DFT results

| crystal | symmetry | case | functional | remark | result |
|---|---|---|---|---|---|
| monoclinic Ni2GaS3 | Cc | - | r²SCAN-L | - | D(E) averaged from about 0.4 eV below to about 0.4 eV above EF 0.820 states/eV per atom |
| hexagonal BaSrRu2O6 | P63/mmc | - | AM05 | - | D(E) averaged from about 0.4 eV below to about 0.4 eV above EF 0.609 states/eV per atom |
| orthorhombic Co4RhNiAl6 | Imm2 | uniaxial strain ε = +1% along [001] | HSE12s | - | D(E) averaged from about 0.4 eV below to about 0.4 eV above EF 0.284 states/eV per atom; spin polarization around the Fermi energy -20.33 %; largest local magnetic moment (spin contribution) 1.638 Bohr magnetons |
| monoclinic Ti2Re2S7Te | Pm | same cell size and shape as W2Re2S7Te | rVV10 | - | D(E) averaged from about 0.4 eV below to about 0.4 eV above EF 0.364 states/eV per atom; isotropic shear modulus μ (Hill approximation) 26.61 GPa; VRH Young's modulus 68.07 GPa; Voigt-Reuss-Hill Poisson ratio ν_VRH 0.279 |
| tetragonal Gd2Cu2S5 | P42/m | - | PBEsol | - | D(E) averaged from about 0.4 eV below to about 0.4 eV above EF 0.323 states/eV per atom; spin polarization around the Fermi energy -5.48 %; isotropic shear modulus μ (Hill approximation) 14.22 GPa; VRH Young's modulus 40.26 GPa; c11 106.8 GPa; c12 63.16 GPa |
| triclinic C8H6N2O2Te4 | P-1 | ε_biax = -1% in the (010) plane | HSE06+D3(BJ) | - | D(E) averaged from about 0.4 eV below to about 0.4 eV above EF 0.056 states/eV per atom; energy relative to the unstrained structure 0.085 meV/atom; mean in-plane stress σ∥ (positive = tensile) -0.223 GPa |
| Sc6Bi2SbS3 | C2/m | - | r²SCAN+SOC | - | D(E) averaged from about 0.4 eV below to about 0.4 eV above EF 0.488 states/eV per atom |
| SrLaCu2In12 | I4/mmm | - | PBEsol | - | D(E) averaged from about 0.4 eV below to about 0.4 eV above EF 0.341 states/eV per atom |
| trigonal PtBr3 (platinum(III) bromide) | P321 | - | PBEsol | - | D(E) averaged from about 0.4 eV below to about 0.4 eV above EF 0.537 states/eV per atom |
| trigonal IrNi3Pt6Al2 | P3m1 | - | AM05 | - | D(E) averaged from about 0.4 eV below to about 0.4 eV above EF 1.197 states/eV per atom |
| trigonal Zr2Pt2Se5Te3 | P3m1 | - | OFR2 | - | D(E) averaged from about 0.4 eV below to about 0.4 eV above EF 0.314 states/eV per atom |
| Hf4Ta4Ti7Mn | P-43m | on the lattice of Hf4Ta4MnRu7 | r²SCAN+SOC | - | D(E) averaged from about 0.4 eV below to about 0.4 eV above EF 1.371 states/eV per atom |
| orthorhombic VTe5 | Cmcm | - | PBEsol+SOC | - | D(E) averaged from about 0.4 eV below to about 0.4 eV above EF 0.412 states/eV per atom; largest local magnetic moment (spin contribution) 1.218 Bohr magnetons; maximum on-site orbital magnetic moment (absolute value) 0.003 Bohr magnetons |
| orthorhombic Y3Rh2ZnAu2 | Ama2 | - | PBEsol | - | D(E) averaged from about 0.4 eV below to about 0.4 eV above EF 0.604 states/eV per atom |
| rhombohedral CuNiAl12 | R-3 | uniaxial strain ε = -1.5% along [11-20] | HSE06 | - | D(E) averaged from about 0.4 eV below to about 0.4 eV above EF 0.311 states/eV per atom |
| tetragonal Sc6AlGaO | I-4m2 | - | SCAN | - | D(E) averaged from about 0.4 eV below to about 0.4 eV above EF 0.963 states/eV per atom |
| tetragonal NbAl2Co | I4/mmm | ferromagnetic configuration | r2SCAN | - | D(E) averaged from about 0.4 eV below to about 0.4 eV above EF 0.629 states/eV per atom; spin polarization around the Fermi energy -31.78 %; largest local magnetic moment (spin contribution) 2.060 Bohr magnetons |
| hexagonal V5Ge3 | P63/mcm | uniaxial strain ε = +2% along [1-100] | PBEsol | doubtful: this method may have relaxed the cell to another structure than the given one | D(E) averaged from about 0.4 eV below to about 0.4 eV above EF 0.811 states/eV per atom; largest local magnetic moment (spin contribution) 0.000 Bohr magnetons; energy relative to the unstrained structure -3.432 meV/atom; uniaxial stress σ (positive in tension) 0.691 GPa |
| LaPdZn | Pnma | +1% uniaxial strain along [001] | r2SCAN | - | D(E) averaged from about 0.4 eV below to about 0.4 eV above EF 0.622 states/eV per atom; energy relative to the unstrained structure 0.103 meV/atom; uniaxial stress σ (positive in tension) 0.307 GPa |
| orthorhombic Mo2TiVSe8 | Pmm2 | - | r2SCAN | - | D(E) averaged from about 0.4 eV below to about 0.4 eV above EF 0.465 states/eV per atom; spin polarization around the Fermi energy -9.43 %; largest local magnetic moment (spin contribution) 0.905 Bohr magnetons |
| orthorhombic Fe8Au | Immm | ferromagnetic configuration | MS-PBEl | - | D(E) averaged from about 0.4 eV below to about 0.4 eV above EF 0.719 states/eV per atom; spin polarization around the Fermi energy -31.91 %; largest local magnetic moment (spin contribution) 2.609 Bohr magnetons |
| orthorhombic Zr3Ni4Ge4 | Immm | under +4.5% shear between [100] and [010] | SCAN+rVV10 | - | D(E) averaged from about 0.4 eV below to about 0.4 eV above EF 0.404 states/eV per atom |
| rhombohedral Y3Co7Pt2 | R-3m | - | r2SCAN | - | D(E) averaged from about 0.4 eV below to about 0.4 eV above EF 0.852 states/eV per atom; spin polarization around the Fermi energy -55.82 %; c11 169.3 GPa; c12 141.6 GPa; c13 87.64 GPa; c33 207.8 GPa |
| tetragonal SrLaCu2Sn12 | I4/mmm | - | PBEsol | - | D(E) averaged from about 0.4 eV below to about 0.4 eV above EF 0.500 states/eV per atom |
| tetragonal AuLi2 | I41/amd | - | PBEsol | - | D(E) averaged from about 0.4 eV below to about 0.4 eV above EF 0.320 states/eV per atom; total-energy difference E − E_Immm 32.00 meV/atom |
| orthorhombic ZnTi2O4 | Cmcm | - | GFN1-xTB (tight binding) | doubtful: the average over energy may be far from the value at the Fermi level itself, and can even change the other way | D(E) averaged from about 0.4 eV below to about 0.4 eV above EF 0.758 states/eV per atom |
| monoclinic GaAl7N2As6 | Pm | - | PBEsol | - | D(E) averaged from about 0.4 eV below to about 0.4 eV above EF 0.114 states/eV per atom |
| monoclinic CuGeSiP3 | Cm | ε_biax = -2.25% in the (100) plane | r2SCAN | - | D(E) averaged from about 0.4 eV below to about 0.4 eV above EF 0.157 states/eV per atom; energy relative to the unstrained structure 12.44 meV/atom; mean in-plane stress σ∥ (positive = tensile) -4.792 GPa |
| orthorhombic Hf2ZrNi4Si4 | Immm | uniaxial strain ε = +1% along [001] | r2SCAN | - | D(E) averaged from about 0.4 eV below to about 0.4 eV above EF 0.352 states/eV per atom; energy relative to the unstrained structure 1.498 meV/atom; uniaxial stress σ (positive in tension) 3.163 GPa |
| monoclinic Ta3SnO8 | P2 | same cell size and shape as V3SnO8 | r2SCAN | - | D(E) averaged from about 0.4 eV below to about 0.4 eV above EF 0.224 states/eV per atom |
| trigonal Ta3Nb2CrC6 | P3m1 | uniaxial [1-100] strain of -4.5%, laterally clamped | optB86b-vdW | - | D(E) averaged from about 0.4 eV below to about 0.4 eV above EF 0.400 states/eV per atom; spin polarization around the Fermi energy 15.86 %; largest local magnetic moment (spin contribution) 1.468 Bohr magnetons |
| monoclinic Zr3W3C5 | Cm | ε_biax = -1% in the (001) plane | r2SCAN | - | D(E) averaged from about 0.4 eV below to about 0.4 eV above EF 0.354 states/eV per atom; energy relative to the unstrained structure 3.749 meV/atom; mean in-plane stress σ∥ (positive = tensile) -4.669 GPa |